Computed values

Q: What does ωB97X-D3(BJ) give for gaseous MnCp(CO)2(N2)⁺ (doublet, cation of: dicarbonyl(cyclopentadienyl)(dinitrogen)manganese)?
A: The largest C-Mn-N angle is 96 degrees and the Cp-Mn-N angle is 126 degrees.